With B3LYP-D4/C-PCM with no outer waters, we obtain for [TiO(H$_3$SiO$_4$)$_2$(OH)$_2$]²⁻ dissolved in water (distorted square pyramidal, singlet, ligand bound by 2 O, protonated at O ×6; ligand, in any protonation state: silicate) a highest harmonic vibrational frequency of 3827 cm^-1.